Calculated properties

Task: estimate the r2SCAN result for NbWMn₄ (F4̄3m, cubic).
Answer: Nb 4d partial density of states at the Fermi level per eV per Nb atom 1.53, W 5d partial density of states at the Fermi level per eV per W atom 0.86 and Mn 3d partial density of states at the Fermi level per eV per Mn atom 0.99

Q: What does r2SCAN give for Sc₆MgZn₅ (Immm, orthorhombic)?
A: The ρλ product along the least favorable axis is 17.4 ×10⁻¹⁶ Ω m².

Task: estimate the r2SCAN result for YZr₂Fe₉ (R3̄m, rhombohedral).
Answer: m(Y) -0.35 Bohr magnetons and m(Zr) -0.78 Bohr magnetons

Task: estimate the r2SCAN shifted to the HSE06 gap result for RbCoNbSe₃ (P2₁/m, monoclinic).
Answer: n(0) 3.10, electronic dielectric constant 9.59, n at 589 nm 3.24, Δn (long-wavelength limit) 0.912, birefringence at 589 nm 1.240 and direct-transition absorption onset at α = 1 × 10⁴ cm⁻¹ 1.22 eV